Within r2SCAN-D4//ωB97X-D3(BJ), the gas-phase dissociative electron attachment e⁻ + GeEt3Cl → GeEt3 + Cl⁻ (remark: not checked against measurements) is found to have a thermochemical threshold at 0 K of 0.89 eV.
An O atom (bonded to 1 Ga and 3 Zn; 3.58 Å from the defect) at an O vacancy holding one H (charge +1; as H on metal; the missing O was bonded to 4 Zn; nearest metals Zn at 1.8 Å, Zn at 2.0 Å, Zn at 2.5 Å, Zn at 3.0 Å and Ga at 3.0 Å) in amorphous gallium-zinc oxide (1:2 Ga:Zn) was studied in HSE06 on r2SCAN geometries (remark: such values missed their lab check; a learned potential made the glass), where its oxygen-17 quadrupolar coupling C_Q equals -3.14 MHz.